Within transition-state theory on r²SCAN+rVV10, one H2O molecule in a-Al2O3 (remark: not checked against measurements; a learned potential made the glass; may hold only below about 10^-6 Pa; for the intact gas, which may also react with the glass; may be too low, as a cell with no path isn't counted; uncertain by an order of magnitude or more; a real film may be far more permeable; in some cells the gas reacts beyond the saddle, or a lower path may be missing) is found to have a log10 of the permeability in mol/(m s Pa) (dilute gas, 25 °C, median from one cell) of -51.8.
Within rev-vdW-DF2, the reaction COH* → OH* + C* on Mo/N-terminated β-Mo2N(001) (remark: not checked against measurements) is found to have a reaction energy for separately adsorbed reactants and products of -1.42 eV.
Nb on a lattice site (Nb_{C}) in cubic diamond (carbon) (charge -1, 2 unpaired electrons, no free-carrier scattering, 1e20 defects/cm³) was studied in PBEsol (partly with r²SCAN force constants) + T-matrix and Boltzmann transport (remark: the same calculation in r2SCAN missed its lab check on dopants that give free carriers; leaves out scattering by the defect's spin or reorientation; from a small supercell, whose images affect the defect strongly), where its phonon thermal conductivity kph at 300 K for a Casimir length of 20 nm equals 61.8 W/mK, its phonon thermal conductivity kph at 300 K for a Casimir length of 100 nm equals 161 W/mK and its phonon thermal conductivity kph at 300 K for a Casimir length of 1000 nm equals 296 W/mK.
Cl_Cu at the metastable Σ5 (310)[001] STGB in θ-CuAl2 (substituting for Cu 1.2 Å from the boundary plane, one solute atom per 0.91 nm²) was studied in r²SCAN (remark: not checked against measurements; a lower structure may exist; the solute relaxes over 1 Å off that site), where its segregation energy relative to a substitutional site in bulk CuAl2 (negative = favorable segregation) equals -1.38 eV.
Within HSE06, a Se-on-O substitution (Se_{O}) in ferroelectric orthorhombic hafnia (on the 4a site with 3 Hf + 1 O neighbours at a mean 2.21 Å) (remark: this charge state isn't settled) is found to have a shortest Se–Hf bond length, q = -2 of 2.43 Å, a Se displacement from the ideal lattice site, charge state -2 of 0.42 Å, a shortest Se–Hf bond length, q = -3 of 2.49 Å, a Se displacement from the ideal lattice site, charge state -3 of 0.46 Å, a shortest Se–Hf bond length, q = -4 of 2.48 Å and a Se displacement from the ideal lattice site, charge state -4 of 0.44 Å.
Within harmonic transition-state theory on r²SCAN+rVV10//rev-vdW-DF2, SiCl2F_ads → SiClF_ads + Cl_ads on silicon-terminated tetragonal MoSi2(112) (remark: the same calculation in rev-vdW-DF2 missed its lab check on barriers; the saddle has no imaginary mode on a rigid slab) is found to have a log10 k_fwd (s⁻¹) at 200 °C of 10.3, a log10 k_fwd (s⁻¹) at 300 °C of 10.7, a log10 k_fwd (s⁻¹) at 400 °C of 10.9 and a log₁₀(k_−1/s⁻¹), reverse step, per site with θ = 1 for each reacting adsorbate, T = 300 °C of 8.3.
Within RPBE, atomic O adsorbed on clean Ni(111) (coverage 1.20 per nm²) (remark: the same calculation in r2SCAN+rVV10 missed its lab check) is found to have an adsorption energy, defined as E(adsorbate/surface) − E(surface) − E(free adsorbate) of -4.98 eV and an adsorption energy referenced to half a gas-phase O2 molecule of -2.08 eV.
Within r²SCAN, monoclinic (P21/c) Hf0.5Zr0.5O2 with Lu on 6.25% of the cation sites and compensating vacancies on 1.56% of the O sites (stress-free, one quasi-random Hf15Zr15Lu2O63 cell) is found to have a mean static k value at fixed strain of 18.6, a lowest principal static dielectric constant at constant strain of 15.6, an intermediate principal static κ at fixed strain of 19.4 and a highest principal static k value at fixed strain of 20.7.
the reaction Ru(CH3)Cp(CO)2* + O* → Ru(CH3)Cp(CO)* + CO2* on Ru(0001) was studied in optB88-vdW//rev-vdW-DF2 (remark: the same calculation in rev-vdW-DF2 missed its lab check; a lower path, on which other bonds change too, may exist), where its activation barrier with respect to the separately adsorbed reactants equals 1.70 eV.
Within r²SCAN+rVV10, the reaction Hf(acac)4* + 4 H* (on O) → Hf vacancy holding 4 H + Hf(acac)4(g) at a top Hf atom (originally bonded to 6 O) on bare (-111) surface of monoclinic HfO2 (1.31 nm² cell) (remark: not checked against measurements; a state may be metastable; crowded by its periodic images) is found to have an energy cost of releasing the etch product from the surface into the gas phase of 3.64 eV.
Sc adatom on free-standing 1H-WSe2 monolayer with a W monovacancy (where it lands from above, in a periodic sheet of 80 atoms) was studied in HSE06+rVV10 on r²SCAN+rVV10 geometries, where its E_HOMO − E_vac (atom side) equals -4.68 eV and its ε_LUMO relative to E_vac on the atom's side equals -3.82 eV.
Within r²SCAN, an O atom (neighbours Zn at 1.83 Å (which has 3 O), Zn at 1.94 Å (4 O), In at 2.03 Å (5 O)) in InGaZnO4 (amorphous, low density, 4.75 g/cm³) (defect-free, quenched sample 2) (remark: not checked against measurements; a learned potential made the glass) is found to have an O 1s binding energy shift in the initial-state approximation, relative to the O mean in the pristine film of -0.62 eV.